Q: What does DFT (r2SCAN) give for an O atom (bonded to 2 In, 1 Ga and 1 Zn; 2.90 Å from the defect) at interstitial H (charge -1; as H on metal; nearest metals Zn at 1.7 Å, In at 1.8 Å, Ga at 2.9 Å, Zn at 3.0 Å and In at 3.2 Å) in amorphous InGaZnO₄ (remark: not checked against measurements; a learned potential made the glass; usually not the lowest form at this charge; includes a lasting rearrangement of the glass; without the cell's charged background, about 0.2 eV higher per unit of positive charge; with the core hole its sign may differ)?
A: The O 1s binding energy shift without final-state effects, relative to the O average in the defect-free film is 0.30 eV and the initial-state O 1s core-level shift (CLS) from the same atom's binding energy in the pristine structure is 0.37 eV.